[transition-state theory on rev-vdW-DF2 on r²SCAN+rVV10 geometries] densified amorphous SiO2, one HCl molecule (remark: not checked against measurements; the glass is a bond-switching model; for the intact gas, which may also react with the glass; uncertain by an order of magnitude or more; a real film may be far more permeable; in some cells the top is approximate, as no saddle converged): log10 of the permeability coefficient in mol/(m·s·Pa) at infinite dilution and 25 °C, median over 5 simulation cells = -56.0, log10 of the permeability coefficient in mol/(m·s·Pa) at infinite dilution and 200 °C, median over 5 simulation cells = -41.2, log10 of the permeability coefficient in mol/(m·s·Pa) at infinite dilution and 400 °C, median over 5 simulation cells = -33.7, log10 of the permeability coefficient in mol/(m·s·Pa) at infinite dilution and 900 °C, median over 5 simulation cells = -26.0
[ωB97M-V//r²SCAN+rVV10] acetylacetone (enol) adsorbed on fluorinated wurtzite ZnO(10-10), with 11.9 F per nm², coverage 0.75 per nm², reacted: split into C5H7O2 (on Zn) and H (on O), 1 O-H bond opened (remark: not checked against measurements; the surface is metastable, as it has a lower form; other products may be lower): reaction energy for chemisorption from the gas, with reaction at the surface (negative = exothermic) = -1.44 eV
[r²SCAN] V_O in amorphous Ga-Zn-O (Ga:Zn = 2:1 at. ratio), sample #7 (168 atoms), Fermi level at the CBM, relative to ½O₂ (remark: a learned potential made the glass; not checked against measurements; corrected for the glass's own relaxation): site-minimum formation energy, charge +2 = 2.70 eV
[r²SCAN + a Boltzmann size-effect model] CaNiN (#131), J ∥ [010] on (101), single crystal, Fuchs-Sondheimer-type diffuse surfaces with p = 0 (remark: not checked against measurements; its bulk resistivity comes from a calculation that missed its lab check): electrical resistivity at T = 295 K for a square cross-section interconnect line with 5 nm width = 6.92 μΩ cm, electrical resistivity at T = 295 K for a square cross-section interconnect line with 10 nm width = 4.85 μΩ cm, electrical resistivity at T = 295 K for a square cross-section interconnect line with 20 nm width = 3.78 μΩ cm
[PBEsol on r²SCAN geometries] amorphous HfO2 and amorphous SiO2 between TiN(001) electrodes with 1.7 more O per nm², Ti on Hf's site (2.1 Å into the amorphous HfO2 from the electrode's outer plane; nearest its centre are Ti at 0.0 Å, O at 1.9 Å and O at 2.0 Å) in a stack (remark: atoms' shifts narrowly missed their lab check; one small model of the interface; includes a wider rearrangement of the stack): initial-state Ti 2p binding energy shift due to the defect, for a single atom 2.9 Å from the defect centre = -0.04 eV, defect-induced initial-state Ti 2p binding-energy shift averaged over 2 atoms 3.0 Å from the defect center = -0.05 eV, initial-state Ti 2p binding energy shift due to the defect, for a single atom 3.1 Å from the defect centre = -0.09 eV, defect-induced initial-state Hf 4f binding-energy shift for one atom 3.2 Å from the defect center (lower-valued of 2 site types at that distance) = -0.28 eV, defect-induced Hf 4f BE shift without final-state effects (one atom 3.2 Å from the defect center, higher signed value of the 2 site types there) = 0.06 eV, initial-state Hf 4f binding energy shift due to the defect, for a single atom 3.3 Å from the defect centre = -0.07 eV
[HSE06 + transition-state theory with a kT/h prefactor] non-defect O atom near the interface of a-InGaZnO₄ with an a-Al₂O₃ overlayer, 3.8 Å into the amorphous InGaZnO4 from interface 1, total charge +1, reaction: O-H → H on another O, sought towards the channel's middle (remark: one path at one site in one model; the reactants have a lower arrangement; not checked against measurements): common logarithm of the forward rate coefficient in s⁻¹, with zero-point correction, at 125 °C = 7.6, common logarithm of the forward rate coefficient in s⁻¹, with zero-point correction, at 400 °C = 10.0
[optB88-vdW//r²SCAN+rVV10] bare Pt(111), reaction Hf(MeCp)2Me2 → Hf(MeCp)2Me* + Me* (Hf(MeCp)2Me2 = dimethylbis(methylcyclopentadienyl)hafnium), 1.07 nm² cell (remark: r2SCAN+rVV10 missed its lab check on barriers; its electronic state is in doubt): transition-state energy relative to the separated reactants = -1.47 eV
[LAK on r²SCAN geometries] amorphous In-Ga-Zn-O (In:Ga:Zn = 3:1:1), Zn atom (bonded to 4 O; 3.79 Å from the defect) at interstitial H (charge -1; as H on metal; nearest metals In at 1.9 Å, In at 2.0 Å, In at 2.7 Å, Zn at 2.9 Å and In at 3.2 Å) (remark: such values missed their lab check; a learned potential made the glass; usually not the lowest form at this charge; includes a lasting rearrangement of the glass): electric quadrupole interaction constant C_Q(⁶⁷Zn) = 22.0 MHz
[RPBE//rev-vdW-DF2] reaction Al(C2H5)2(Cp)* → Al(C2H5)2* + (Cp)* on Al-terminated γ-TiAl(110) (remark: no saddle was found on the path; a reactant or product has no intact minimum; further bonds break past the saddle; the reactant is unbound in this method, so this means little): energy barrier of the proposed pathway from the adsorbed reactant = 0.19 eV
[GGA-PBEsol] zinc- and hafnium-codoped wurtzite GaN, with 8.33% and 8.33% of cation sites occupied, respectively, single-domain (0001) epitaxial film, 0% biaxial strain, alloy modeled by one Ga₄₀Zn₄Hf₄N₄₈ SQS (remark: not checked against measurements): elastic constant C11 = 312 GPa, elastic constant C12 = 131 GPa, elastic constant C13 = 104 GPa, elastic constant C33 = 318 GPa, elastic constant C44 = 80 GPa
[r²SCAN+rVV10] anatase TiO₂ with 1 Ti replaced by Sn in a supercell of 8 formula units, (001) film at +2% biaxial strain, space group P2, the ideal anatase cell's axes a ≤ b (remark: this method missed its lab check; functionals disagree on whether it's polar; r2SCAN+rVV10 missed a lab check of how strain shifts anatase's soft mode): soft-mode frequency along the a axis = 91 cm⁻¹, soft-mode wavenumber along b = 91 cm⁻¹, wavenumber of the soft transverse optical phonon polarised along c = 311 cm⁻¹, proportion of the ionic dielectric response along a arising from the soft phonon = 0.22, soft-mode fraction of the ionic dielectric constant along b = 0.22, relative weight of the soft mode in the phonon part of the permittivity (E ∥ c) = 0.20
[RPBE on r²SCAN+rVV10 geometries] one Ir atom on free-standing monolayer 1T-SnS2 with one S vacancy in the upper face (remark: not checked against measurements; from below, a trap on the path costs more to leave): permeation barrier through the sheet from the upper side, relative to the adsorption site where the atom lands = 2.01 eV, energy barrier for penetration through the sheet from below, measured from the landing site = 1.82 eV
[HSE06 on r²SCAN+rVV10 geometries] stack of α-In2Se3-type Ga2Se3 (fourfold side down), α-In2Se3-type Ga2Se3 (fourfold side up) and α-In2Se3-type Ga2Se3 (fourfold side down) (bottom to top) in AbBcA BcAaB AbBcA stacking, stacking notation starts at the bottom, capitals mark anions (remark: not checked against measurements): valence band edge position EV relative to E_vac above the slab (at 0.32 of the path from Γ to M) = -6.600 eV, share of the VBM partial charge density in layer 1 from the bottom = 52 %, share of the VBM partial charge density in layer 2 from the bottom = 47 %, share of the VBM partial charge density in layer 3 from the bottom = 0.00 %, conduction band edge at Γ with respect to the vacuum level above the slab = -4.992 eV, layer-resolved CBM weight (layer 1, numbered bottom to top) = 18 %
[rev-vdW-DF2] atomic H adsorbed on Ni/Si-terminated NiSi(111) precovered with 1.9 acac per nm², 1.54 nm² cell, acac: acetylacetonate (remark: this method missed its lab check on clean surfaces): H₂(g)-referenced formation energy = -0.58 eV
[PBE0-D3(BJ)] gas-phase reaction B(iBu)3 → B(iBu)2 + iBu: interatomic distance from boron to the carbon atom of the leaving ligand in the reactant = 1.576 Å, total Mayer-Wiberg bond order to the leaving ligand = 1.01, reciprocal of the compliance constant of the bond that breaks = 345 N/m, net charge on the dissociating ligand in the undissociated reactant from Bader analysis = -0.66 e, non-ZPE-corrected dissociation energy to fragments in their unrelaxed geometries = 472 kJ/mol
[r²SCAN+rVV10] a free-standing (111) film of 8 cation layers cut from monoclinic (P21/c) HfO2, with 4 H2O taken up on each face per 49 Å² cell (remark: not checked against measurements): effective coordination number in cation layer 1 from the surface, averaged over both faces = 6.7, effective coordination number in cation layer 2 from the surface, averaged over both faces = 6.7, effective coordination number in cation layer 3 from the surface, averaged over both faces = 6.8, effective coordination number in cation layer 4 from the surface, averaged over both faces = 6.7
[ωB97X-D3(BJ)] gaseous CoMe(CO), name: carbonyl(methyl)cobalt: zero-point vibrational energy (ZPVE) = 1.150 eV, smallest harmonic wavenumber = 7 cm⁻¹, ω_max (harmonic) = 3082 cm⁻¹
[LAK on r²SCAN geometries] a-InGaO (In:Ga = 1:1), Ga atom (bonded to 4 O; 3.77 Å from the defect) at an O vacancy holding two H (charge 0; as two H on metals; the missing O was bonded to 1 In and 2 Ga; nearest metals Ga at 1.9 Å, Ga at 2.0 Å, In at 2.2 Å, In at 3.5 Å and Ga at 3.7 Å) (remark: such values missed their lab check; a learned potential made the glass): quadrupole interaction constant C_Q of the ⁷¹Ga nucleus = -21.7 MHz
[rev-vdW-DF2] atomic fluorine adsorbed on molybdenum (110) with oxygen preadsorbed at 6.2 atoms/nm², cell cross-section 1.12 nm^2: minimum adsorbate–surface F–Mo distance = 2.13 Å
[optB88-vdW on rev-vdW-DF2 geometries] bare α-Al2O3(0001), ordered monolayer of the carboxylic acid C12H22O2 (R-COOH → RCOO* + H*, R = undec-10-enyl, H* on a surface anion), 3.41 molecules per nm², 2 per cell (remark: this kind of calculation missed its lab check; such changes were mostly too negative): work function shift ΔΦ on coating (vacuum-level step, excluding band bending) = -0.57 eV
[HSE] N vacancy near the pseudomorphic Al₀.₂₅Ga₀.₇₅N/GaN(0001) interface, GaN side of interface 1, the Ga-face (0001) of GaN facing Al₀.₂₅Ga₀.₇₅N, 4.2 Å in, 4 Ga neighbours (remark: one site in one model; this method missed its lab check): +1/0 trap level above the Al₀.₂₅Ga₀.₇₅N valence band edge = 3.36 eV, (+1/0) charge transition level below the CBM of Al₀.₂₅Ga₀.₇₅N = 0.36 eV, 0/-1 trap level above the GaN valence band edge = 3.17 eV, (0/-1) charge transition level below the CBM of GaN = 0.04 eV, 0/-1 trap level above the Al₀.₂₅Ga₀.₇₅N valence band edge = 3.42 eV, (0/-1) charge transition level below the CBM of Al₀.₂₅Ga₀.₇₅N = 0.30 eV
[r²SCAN-D4/SMD//B3LYP-D4] Ga-As bond-breaking step in wet etching of GaAs (modeled by the Ga(OH)₂(H₂O)-AsH₂ cluster) by liquid water, hydrolysis pathway, in pure water, 6 extra water molecules treated explicitly (remark: this method missed its lab check; the metal has fewer neighbors than in many solids, so may react far more easily than its film; the metal may hold too few waters; ωB97M-V's barriers on metals are below measured ones): activation free energy at 25 °C (largest rise from the reactants or any earlier minimum) = 67.7 kJ/mol, log10 of the pseudo-first-order Eyring rate constant per bond in s⁻¹ at 25 °C in pure water = 0.9
[r²SCAN+rVV10] layered hexagonal (held flat) Al0.67Sc0.33N with B on 8.33% of the cation sites, clamped to the wurtzite phase's (0001) plane at 0% biaxial strain, one quasi-random Al28Sc16B4N48 cell: effective coordination number (ECN) of N = 3.1, average first-shell bond length of N = 1.829 Å
[r²SCAN+rVV10] TaCl₅ adsorption complex on OH-covered amorphous InGaZnO₄, with 6.9 OH groups/nm², molecularly adsorbed at 0.86 per nm² (remark: one small patch, and a learned potential made the glass; the surface is metastable, as it has a lower form; at best metastable, as a reacted form is lower in r2SCAN+rVV10; a bond of the surface opens): slab deformation energy = 3.72 eV, adsorbate deformation energy = 2.22 eV, adsorbate-surface interaction energy E_int at the adsorbed geometry = -8.78 eV, nonlocal dispersion component of E_ads = -0.48 eV, ΔZPE_ads = 0.02 eV, highest harmonic vibrational frequency of the adsorbate = 382 cm⁻¹
[TASK on r²SCAN geometries] SiGe (F-43m) with Sb on 0.926% of the Ge sites (2.2×10²⁰ cm⁻³), ordered alloy, periodic array of neutral dopants, at the undoped r2SCAN lattice, no spin-orbit coupling (remark: not checked against measurements): doped-to-undoped band velocity ratio at the Fermi surface, corrected for supercell band folding = 0.97, Fermi-surface spectral weight of the unfolded band = 97 %, proportion of the band's wavefunction weight on Sb sites at E = EF = 2.7 %, replaced-atom character of the undoped band at the Fermi surface = 0.5 %
[r²SCAN] regular Ge–Ge bond near the Ge(001)/GeO₂ interface, 1.1 Å into the Ge from interface 1, total charge 0, reaction: Ge-Ge + H2O → Ge-OH + H-Ge (remark: one path at one site in one model; an end point may not be fully relaxed; not checked against measurements): Ea,fwd = 2.53 eV, activation energy for the reverse reaction, Ea,r = 1.00 eV, ΔE = E_final − E_initial = 1.53 eV
[B2GP-PLYP-D3(BJ)//ωB97X-D3(BJ)] the gas-phase dissociative ionization e⁻ + GeH3(NH2) → GeH2(NH2) + H⁺ + 2 e⁻ (remark: not checked against measurements): thermochemical onset at 0 K = 16.95 eV
[transition-state theory on r²SCAN+rVV10 with PBEsol's prefactor] a single Rh adatom at an A step (with a square microfacet) of Ru(0001) (remark: this method missed its lab check on barriers; the slab's magnetism may be an artefact; the prefactor is assumed, and may be tenfold off): Γex per path for step descent at 25 °C = 43 s⁻¹, Γex per path for step descent at 100 °C = 6700 s⁻¹, Γex per path for step descent at 250 °C = 2.1e+06 s⁻¹, Γex per path for step descent at 400 °C = 5.1e+07 s⁻¹
[r²SCAN+rVV10 with HSE06 band edges] cristobalite-like GeSe₂ (#122), Pᵢ center (remark: a lower state may be missing; a charge may not be stable): zero-phonon line for electron capture in charge state 0 = 1.35 eV, lattice relaxation energy for electron capture by the 0 charge state = 0.67 eV, mean phonon energy Eph for capture of an electron by the 0 charge state = 11 meV, HR factor S, lower limit (e⁻ capture, charge state 0) = 58.2, classical barrier for nonradiative electron capture in the 0 charge state = 0.17 eV, FWHM at 300 K of the luminescence from electron capture by a centre of charge 0 = 0.44 eV
[r²SCAN+rVV10] Cu adatom on free-standing graphene with a divacancy, at the relaxed adatom position (remark: the spin state depends on the k-mesh): μ_Cu (Hirshfeld) = 0.07 μB, total magnetic moment = 1 μB
[optB88-vdW//rev-vdW-DF2] CHCCHCCH dissociation into CHCCH and CHC on the Si-terminated (011) surface of PtSi (lattice axes b < a < c) (remark: not checked against measurements): reaction energy E_rxn, non-interacting separate adsorbates = 0.47 eV
[r²SCAN on HSE06 geometries] beta-Ga₂O₃, V_Ga center, q = 0, S = 1/2, 4-fold coordinated Ga site with a mean O–Ga distance of 1.84 Å, approximate C1 symmetry (remark: this charge is never the stable one): net unpaired spin on all gallium atoms combined = 0.00 electrons, net unpaired spin on all oxygen atoms combined = 1.00 electrons